Simulation summary

Task: estimate the r2SCAN meta-GGA result for orthorhombic-I zirconium oxide.
Answer: shear modulus 112 GPa, tensile modulus 288 GPa, Poisson's coefficient ν 0.29, D_calc 6.04 g/cm^3, modulus of hydrostatic compression 224 GPa and universal elastic anisotropy index 0.12
Measurements on it find a bulk modulus of 220 GPa (high-pressure orthorhombic-I, powder, isothermal, zero-pressure value from 10-25 GPa data, derivative assumed 5, static compression). Measurements on ZrO2 (monoclinic, P21/c) find a shear modulus of 97 GPa (polycrystal, extrapolated to zero porosity) and a Poisson's ratio of 0.3 (ceramic). Measurements on ZrO2 (phase not stated) find a Young's modulus of 210 GPa (ceramic). Measurements on ZrO2 (α, monoclinic, P21/c) find a density of 5.68 g/cm³ (293 K).